First-principles data

optB86b-vdW gives SnCdSeTe [Pmn2$_1$] (on the lattice of SnGeSeTe) a calculated smallest direct gap of 0.749 eV. LDA gives Ga3B2P5 [Imm2] (remark: doubtful: the gap is so narrow that the bands may be inverted) an electron effective mass m* of 0.31 m₀. WC gives intermetallic TaNb$_2$Ru$_6$Pt$_3$ [C2/m] a V/N of 14.7 Å^3/atom. PBEsol+DMFT predicts that lithium niobite (LiNbO$_2$) (+1% biaxial strain in the (10-10) plane) has a calculated E$_g$ of 1.75 eV. r2SCAN gives MgCd2S3 [I-4m2] (+0.5% uniaxial strain along [001]) a V/N of 24.5 Å^3/atom. r2SCAN gives SrSnSeO$_6$ [P312] (on the lattice of CaSnSeO6) an ε$_s$ of 9.3. PET-OMAD-S (machine-learned potential) gives Y2IrIn [P4/mmm] a bulk modulus of 78 GPa. r2SCAN predicts that the lanthanum palladium arsenide LaPdAs [F$\bar{4}$3m] (remark: without LO-TO splitting) has a highest Γ-point phonon frequency of 152 1/cm.